According to DFT-LDA, Sn2CGe (space group P3m1) has a transverse speed of sound in a polycrystal of 2.557 km/s and an elastic Debye temperature of 308.5 K.
At the DFT (PBEsol) level, LiNbO3 (space group Cmcm) shows a transverse speed of sound in a polycrystal of 2.125 km/s and an elastic Debye temperature of 297.9 K. Experimentally, LiNbO3 (R3c) has a transverse speed of sound of 3.57 km/s. Experimentally, LiNbO3 (hexagonal, R3c) has a Debye temperature of 560 K (single crystal).
According to PET-OMAD-S+D3(BJ) (machine-learned potential), MgZnSnSe4 (space group Ama2) has a transverse speed of sound in a polycrystal of 1.898 km/s and an elastic Debye temperature of 215.7 K.
At the DFT (PBE) level, monoclinic zirconium orthogermanate (space group P21/c) shows a transverse speed of sound in a polycrystal of 4.225 km/s and an elastic Debye temperature of 623.8 K.